First-principles data

## K2Zr(AsO4)2 in P-3
r2SCAN results
splitting of the top two valence bands: 0.00 eV

## Tl2YNpO6 in Fm-3m
r2SCAN results
splitting of the top two valence bands: 0.64 eV

## Ba4Te3F2 in C2/m
r2SCAN+rVV10 results
splitting of the top two valence bands: 0.07 eV

## HgCd2Se2S in Cmc21
r2SCAN+rVV10 results
splitting of the top two valence bands: 0.00 eV

## Cs2PoI4 in I4/mmm
r2SCAN+rVV10 results
splitting of the top two valence bands: 0.89 eV

## CoTaO4 in P2/c
r2SCAN+U results
splitting of the top two valence bands: 0.47 eV

## ZnSO4 in Pnma
r2SCAN results
splitting of the top two valence bands: 0.00 eV

## LiHgInF6 in P4_2nm
r2SCAN results
splitting of the top two valence bands: 0.00 eV

## NaLiBr2 in I-42d
r2SCAN+rVV10 results
splitting of the top two valence bands: 0.02 eV

## Li2MgHfSe4 in P2/m
r2SCAN results
splitting of the top two valence bands: 0.00 eV

## Rb3Ho2TmO6 in C2/m
r2SCAN results
splitting of the top two valence bands: 0.00 eV

## C4H14B5NO11 in P-1
r2SCAN+rVV10 results
splitting of the top two valence bands: 0.02 eV

## BaSr4Au2O8 in I4/mmm
r2SCAN results
splitting of the top two valence bands: 0.12 eV

## Sr2AsI in R-3m
r2SCAN+rVV10 results
splitting of the top two valence bands: 0.00 eV

## LiTlCaO3 in P2_1/m
r2SCAN results
splitting of the top two valence bands: 0.11 eV

## Cd2(BO3)(OH)·H2O in P1
r2SCAN results
splitting of the top two valence bands: 0.46 eV

## RbMgCd3Sb3 in Pmm2
r2SCAN+rVV10 results
splitting of the top two valence bands: 0.00 eV

## Li3Sm2DyS6 in C2/m
r2SCAN results
splitting of the top two valence bands: 0.11 eV

## LiPb2B5O10 in P2_1/m
r2SCAN results
splitting of the top two valence bands: 0.00 eV

## Li2CeCl6 in P-31c
r2SCAN+rVV10 results
splitting of the top two valence bands: 0.00 eV

## Fr3KSe2 in P-4m2
r2SCAN+rVV10 results
splitting of the top two valence bands: 0.07 eV

## half-Heusler YPdSb in F-43m
r2SCAN results
splitting of the top two valence bands: 0.00 eV

## C2H6O6S2Zn in Cc
r2SCAN+rVV10 results
splitting of the top two valence bands: 0.00 eV

## LiLa4CuO8 in Cmmm
r2SCAN results
splitting of the top two valence bands: 0.58 eV

## GaAl3N4 in Cm
r2SCAN results
splitting of the top two valence bands: 0.00 eV

## CsCaAsO4 in P2_1/m
r2SCAN results
splitting of the top two valence bands: 0.08 eV

## HoZnAsO in P4/nmm
r2SCAN results
splitting of the top two valence bands: 0.00 eV

## Cs3CaMg2Cl9 in P-3m1
r2SCAN+rVV10 results
splitting of the top two valence bands: 0.00 eV

## KCu2IBr2 in P2_1/m
r2SCAN+rVV10 results
splitting of the top two valence bands: 0.07 eV

## Cs2RbYCl6 in Pmmn
r2SCAN+rVV10 results
splitting of the top two valence bands: 0.00 eV

## Rb3GeF7 in R-3m
r2SCAN results
splitting of the top two valence bands: 0.00 eV

## Ca3BiP in C2/c
r2SCAN+rVV10 results
splitting of the top two valence bands: 0.00 eV